Computed values

Compound  Space group  Case  Functional  Remark  Result
ordered Mg0.5Zn0.5Se  P-4m2, No. 115  potassium interstitial (K_{i}), an ordered alloy  r2SCAN+rVV10  the guest may have taken a host atom's site; this charge state isn't settled  d_min(K–Se), q = -1 2.86 Å
AsGeSe  Pnna, No. 52  potassium interstitial (K_{i})  r2SCAN+rVV10  this charge state isn't settled  d_min(K–Se), q = +1 2.87 Å; d_min(K–Se), q = -1 2.91 Å